First-principles data

Compound & Case & Theory & Remark & Result \\
\hline
MoCl$_{5}$* dissociation to MoCl$_{4}$* + Cl* on CH$_{3}$/Mo(110) with 3.6 CH$_{3}$ species/nm² & 1.12 nm² cell & RPBE//rev-vdW-DF2 & a bond is so stretched that an adsorbate may be little more than its pieces; an adsorbed state may be short-lived; it may split as it lands; the saddle has no imaginary mode on a rigid slab; the layer rearranges into a higher form than its reference, and a lower one may exist & transition-state energy relative to the adsorbed reactant 0.32 eV \\
splitting of CH$_{3}$NCO* into co-products CH$_{3}$N* and CO* on the (10$\bar{1}$1) face of ruthenium & - & RPBE//rev-vdW-DF2 & - & transition-state energy relative to the adsorbed reactant 0.37 eV; energy of the activated complex relative to the reactant in the gas phase -0.68 eV \\